{"compound": "TlInS", "space_group": "Cmcm", "method": "optB88-vdW", "D(E) averaged from about 0.2 eV below to about 0.2 eV above E_F [states/eV per atom]": 0.151}
{"compound": "AgCd2Ga", "space_group": "R3m", "method": "r2SCAN+SOC", "D(E) averaged from about 0.2 eV below to about 0.2 eV above E_F [states/eV per atom]": 0.283, "average Fermi velocity [10⁵ m/s]": 10.34}
{"compound": "Cs2WOCl5", "space_group": "I4mm", "method": "hybrid DFT (HSE06)", "D(E) averaged from about 0.2 eV below to about 0.2 eV above E_F [states/eV per atom]": 0.486}
{"compound": "NbIr", "space_group": "P4/mmm", "system": "+1.6% biaxial strain in the (110) plane, other dimensions held", "method": "N12", "D(E) averaged from about 0.2 eV below to about 0.2 eV above E_F [states/eV per atom]": 0.863, "average Fermi velocity [10⁵ m/s]": 5.870, "strain energy per atom [meV per atom]": 12.90, "mean in-plane stress σ_∥ (positive = tensile) [GPa]": 8.858}